Simulation summary

| compound | space group | system | method | remark | result |
|---|---|---|---|---|---|
| amorphous SiO2 with 4.1 OH per nm² | - | C atom (in C4H10AlO; bonded to H, O and 2 C) of reacted AlMe2(OiPr) (split into C4H10AlO (on O) and CH3 (on Si)), coverage 0.69 per nm² | PBEsol ΔSCF on r2SCAN+rVV10 geometries | not checked against measurements; one small patch, and a learned potential made the glass; the surface is metastable, as it has a lower form; other products may be lower | core-level C 1s binding-energy shift (relative to C bonded to H, O and 2 C in gaseous AlMe2(OiPr)) 0.20 eV |
| amorphous HfO2 and amorphous SiO2 between TiN(001) electrodes with 1.7 more O per nm² | - | added Al atom (bonded to 1 O at 1.86 Å and 5 N at 2.02 to 2.10 Å; in the electrode's outer plane against the amorphous HfO2) at Al on Ti's site (in the electrode's outer plane against the amorphous HfO2) in a stack | r2SCAN ΔSCF | atoms' shifts narrowly missed their lab check; one small model of the interface; the oxide's binding energies are probably too high | core-level Al 2p binding energy (from the Fermi level, calibrated to one measured line) 74.67 eV |
| low-density amorphous structure of InGaZnO<sub>4</sub> at 5.53 grams per cubic centimetre | - | Ga atom (neighbours O at 1.83, 1.85 and 1.87 Å; H at 1.63 Å; nearest metal Ga at 3.10 Å; 1.63 Å from the defect) at an O vacancy holding one H (charge +1; as H on metal; the missing O was bonded to 1 Ga and 2 Zn; nearest metals Ga at 1.7 Å, Zn at 1.8 Å, Zn at 2.4 Å, Zn at 3.3 Å and Zn at 3.4 Å) | r²SCAN | such values missed their lab check; a learned potential made the glass | quadrupole coupling C_Q of ⁷¹Ga -10.3 MHz; field-gradient asymmetry η 0.62 |
| Au | Fm-3m | jump of one solute Co atom into a neighboring Au vacancy, jump vector (0, 0.5, 0.5) in fractional coordinates, jump length 2.92 Å | GGA-PBEsol | not checked against measurements | energy barrier 0.74 eV |
| YTe<sub>2</sub> | P4/nmm | DFT-r2SCAN optimised crystal structure | r2SCAN + Boltzmann transport with a constant relaxation time | this method missed its lab check on Hall coefficients for a constant mean free path; without dispersion, so weakly bound layers or chains may lie too far apart; may not be converged; so anisotropic that a polycrystal's value can lie far from the mean; numerically unsure, as it hardly conducts in one direction | ordinary weak-field Hall coefficient at 295 K (negative if electron-like) (field along a) -16.5 ×10⁻¹⁰ m³/C; ordinary weak-field Hall coefficient at 295 K (negative if electron-like) (field along c) 0.945 ×10⁻¹⁰ m³/C; ordinary weak-field Hall coefficient at 295 K (negative if electron-like) (averaged over directions) -10.7 ×10⁻¹⁰ m³/C |
| wurtzite GaN | P63mc | Si on N's site, charge -1, C3v symmetry, local vibrational mode: the highest of 2, 2-fold degenerate, in a phonon gap | RPBE at r2SCAN's lattice | its lab check passed, but had no case like this | harmonic wavenumber 513 cm-1 |
| a Si dangling bond (backed by three O) near the interface of nitrided SiO2 on Si(001) | - | 5.8 Å into the amorphous SiO2 from interface 1, total charge 0, reaction: Si• + H2 → Si-H + H | RPBE | one path at one site in one model; the same calculation in HSE06 missed its lab check | forward barrier 0.43 eV; reverse barrier 0.13 eV; reaction energy (final less initial state) 0.29 eV |
| MoN | Pnma | Mo migration by the vacancy mechanism, self-diffusion, axes b < c < a, rich limits set by the pure elements or spontaneous vacancies, ignoring other compounds | PBEsol on r2SCAN geometries | the same calculation in r2SCAN missed its lab check; the perfect host can distort, which makes this less sure; a lower path may be missing; diffusion in real samples may be far faster | activation energy of diffusion with equilibrium vacancies (Mo-rich) 4.14 eV; activation energy of diffusion with equilibrium vacancies (N-rich) 3.07 eV |
| baddeleyite-type HfO<sub>2</sub> | - | fluorine at the oxygen position neighboring carbon at the oxygen position, charge-state-specific ground-state geometry | HSE06 | the supercell may bias an open shell's anisotropy; its two charges lie on unlike sites or axes; not checked against measurements | transition level above the valence band top at a hydrostatic volume change of -1.5% (+2/-1) 2.774 eV; transition level above the valence band top at a hydrostatic volume change of +1.5% (+2/-1) 2.717 eV; transition level above the valence band top at -2% biaxial strain in the (001) plane (+2/-1) 2.818 eV; transition level above the valence band top at +2% biaxial strain in the (001) plane (+2/-1) 2.725 eV; transition level above the valence band top at -1% strain under uniaxial stress along [100] (+2/-1) 2.776 eV; transition level above the valence band top at +1% strain under uniaxial stress along [100] (+2/-1) 2.704 eV |
| SiN(C(CH3)(NCH3))(CH3) adsorbed on Co/Si-terminated CoSi(100) | - | - | optB88-vdW//rev-vdW-DF2 | the same calculation in rev-vdW-DF2 missed its lab check | formation energy (against CH4(g), NH3(g), SiH4(g) and H2(g)) 2.65 eV |
| Si | Fd-3m | [100] tensile deformation with full transverse and shear relaxation | r²SCAN | not checked against measurements | engineering tensile strain at the peak stress 27.5 % |
| gas-phase reaction HfCl3(OEt) → HfCl3 + OEt | - | - | a collision-limit estimate on PBE0-D3(BJ) | not checked against measurements | log10 of an upper bound on the high-pressure rate constant in s⁻¹ (200 °C) -35.3; log10 of an upper bound on the high-pressure rate constant in s⁻¹ (300 °C) -25.8; log10 of an upper bound on the high-pressure rate constant in s⁻¹ (400 °C) -19.1 |
| LuGe<sub>2</sub> | Cmcm | no grain boundaries, completely diffuse surface scattering, orientation average | r2SCAN + a Boltzmann size-effect model | not checked against measurements; its bulk resistivity comes from a calculation that missed its lab check | thin-film resistivity at 295 K (5 nm thick) 43.5 μΩ cm; thin-film resistivity at 295 K (10 nm thick) 35.7 μΩ cm; thin-film resistivity at 295 K (20 nm thick) 31.7 μΩ cm; thin-film resistivity at 295 K (50 nm thick) 29.5 μΩ cm |
| aqueous cleavage of the Si-O bond of Si(OH)2-O in the ring Si(OH)2O(SiH2O) (a cluster model of strained SiO2) by water | - | associative pathway in pure water, 3 extra explicit H2O | r2SCAN-D4/SMD//B3LYP-D4 | this method missed its lab check | Gibbs energy barrier at 25 °C (largest rise from the reactants or any minimum reached first) 21.2 kJ/mol; log10 of the Eyring rate per bond in s⁻¹ (25 °C, in pure water) 9.1 |
| Si<sub>2</sub>N<sub>2</sub>O | Cmc2<sub>1</sub> | vacant nitrogen site, charge -1, atom: Si with 1 O at 1.65 Å, 2 N at 1.75 to 1.81 Å and 1 Si at 2.46 Å, 1.8 Å from the defect | HSE06 ΔSCF on r2SCAN geometries | such values missed their lab check; the frozen core may make Si's shifts 10 to 20% too large | core-level Si 2p binding-energy shift (relative to the perfect crystal) -2.08 eV |
| amorphous In-Ga-Zn-O (In:Ga:Zn = 4:2:3) | - | Ga atom (bonded to 5 O; 3.96 Å from the defect) at an O vacancy holding two H (charge 0; as two H on metals; the missing O was bonded to 3 In; nearest metals In at 2.0 Å, In at 2.2 Å, In at 2.3 Å, Ga at 3.0 Å and Zn at 3.1 Å) | HSE06 on r2SCAN geometries | such values missed their lab check; a learned potential made the glass | quadrupole coupling C_Q of ⁷¹Ga 12.4 MHz |
| β-Si<sub>3</sub>N<sub>4</sub> (0001) surface with NH<sub>2</sub> and NH densities of 6.0 and 6.0 nm⁻², respectively | - | reaction N-H* + CoCp2 → N-Co(C5H5)* + CpH (first ligand exchange), cell cross-section 1.50 nm² parallel to the surface | HSE06-D3(BJ)//r2SCAN+rVV10 | not checked against measurements | adsorption energy before reaction (negative if bound) -0.57 eV; reaction energy (from the separated reactants to the adsorbed products, before desorption) 1.19 eV |
| second transition state in the aqueous oxidation of the Si-Ge bond of Si(GeH3)3-GeH3 (a cluster model of SiGe) by H2O2 | - | 3 further explicit waters, etchant at 1 mol/L, multistep oxidation; at this point: Ge-O forms, Si-Ge breaks and O-O breaks | B3LYP-D4/C-PCM | - | Si-Ge distance (bond to the leaving group) 2.464 Å; magnitude of the imaginary frequency 398 cm-1 |
| 4H-SiC | - | tungsten at the silicon position, 4H polytype, charge +1, spin 1/2, on the quasi-cubic site of Si, about Cs symmetry, nucleus: Si with 4 C at 1.87 to 1.90 Å, 3.09 Å from the atom with the most spin | PBEsol on HSE06 geometries | the isotropic part lacks core polarization | isotropic ²⁹Si hyperfine coupling a -77.5 MHz; axial ²⁹Si hyperfine coupling b (A∥ = a + 2b) -3.65 MHz |
| gaseous CH2Br | - | name: bromomethyl radical | CCSD(T)//ωB97X-D3(BJ) | - | adiabatic ionization energy 8.56 eV |
| the reaction MoOCl3* → MoOCl2* + Cl* on Mo(321) | - | - | optB88-vdW//rev-vdW-DF2 | the same calculation in rev-vdW-DF2 missed its lab check; it probably has a faster way to split; no saddle, as the path falls straight to the products | energy of the proposed path's top above the adsorbed reactant 0.01 eV; energy of the proposed path's top relative to the gas-phase reactant -6.34 eV |
| amorphous In-Ga-Zn oxide (In:Ga:Zn = 1:1:4) | - | O atom (bonded to 1 In and 3 Zn at 1.91 to 2.18 Å), defect-free, quenched sample 3 | HSE06 on r2SCAN geometries | such values missed their lab check; a learned potential made the glass | quadrupole coupling C_Q of ¹⁷O 2.16 MHz |
| isolated system of one neutral niobium atom and one neutral lanthanum atom | - | energy: CM frame, scattering: classical, potential: repulsive part, state: lowest found | scalar-relativistic r2SCAN | not checked against measurements | momentum-transfer cross section (at 100 eV) 5.35 Å²; momentum-transfer cross section (at 300 eV) 3.48 Å²; momentum-transfer cross section (at 1000 eV) 1.93 Å²; momentum-transfer cross section (at 3000 eV) 1.05 Å² |
| Si-doped anatase TiO<sub>2</sub> (2 Si replacing Ti per 8 f.u.) | - | single SQS, zero stress, space group C2/m | GGA-PBEsol | not checked against measurements | lowest zone-center optical phonon (24-atom cell, no LO-TO splitting) 66 cm-1; highest zone-center optical phonon (24-atom cell, no LO-TO splitting) 844 cm-1 |